DFT results

C11b NbSi2 (I4/mmm), (001) surface, 12.3 Å film; GGA-PBEsol; electron work function 4.25 eV; vs experiment: NbSi2 (P6222): work function = 4.2 eV
rock-salt NbC (Fm-3m), N substituting for C, 6.25% N; GGA-PBEsol; unit-cell edge length a 4.447 angstrom; average of the 6 shortest interatomic distances from the doping site 2.274 angstrom; per-atom volume change ΔV/V$_0$ -0.225 %
Cr$_2$VSeSTe$_4$, 2D slab; GGA-PBEsol (remark: doubtful); DOS near E$_F$ (about ±0.4 eV) 0.692 states/eV per atom; degree of spin polarisation around E$_F$ 12.71 %; highest spin moment of any atom 1.603 μB
TiHfZr$_2$Ba$_4$O$_{12}$ (I4mm); HSE06 (remark: doubtful: it includes the strain energy of another functional's geometry); formation energy referenced to the P4mm phases of Ba$_2$ZrTiO$_6$ and Ba$_2$ZrHfO$_6$ 9.547 meV/atom
TiZrHf$_4$N$_6$ (Cm), Hf-site Nb (site 1 of 4), 25% Nb substitution; r²SCAN; DOS near E$_F$ (about ±0.4 eV) 0.329 states/eV per atom
Ni$_3$TeO$_6$ (R3), Ni-site Al (site 3 of 3), site fraction 1/12; GGA-PBEsol; unit-cell edge length a 5.073 angstrom; lattice parameter c 13.73 angstrom; average of the 6 shortest interatomic distances from the doping site 1.949 angstrom; per-atom volume change ΔV/V$_0$ 0.091 %
GeSiCSn (P3m1); GGA-PBE; DOS near E$_F$ (about ±0.2 eV) 0.057 states/eV per atom
W$_2$SeTe$_3$ (P3m1); r²SCANh; calculated widest gap in the density of states around E$_F$ 1.201 eV; calculated energy gap between occupied and unoccupied states 1.201 eV
Zn$_3$SeTe$_2$(11$\bar{2}$0) slab (P3m1), thickness t = 8.5 Å; GGA-PBE; E$_{vac}$ − E$_{VBM}$ 5.37 eV
HfPtSe3Te (Pm); optB88-vdW; bulk modulus B$_0$ 35 GPa
Ga$_3$InAl$_2$As$_4$N$_2$ (Cm); AM05; harmonic mean of the directional hole effective masses 0.489 m_e
SnAl$_4$SiO$_{10}$ (Amm2); rigid-ion Morse (force field) (remark: doubtful: it relaxed to a cell whose proportions differ from the given one's by over 8%); bulk modulus B$_0$ 198 GPa